Q: What does r2SCAN meta-GGA give for CsTh6Al7Ge2Si9 in #187?
A: The specific surface energy of the easiest face in its most favourable termination is 0.37 J m-2 and the WF of the most easily formed facet in its most stable termination is 1.18 eV.

Q: What does r2SCAN meta-GGA give for MgAs2O5 in P-1?
A: The modulus of rigidity is 18 GPa and the tensile modulus is 48 GPa.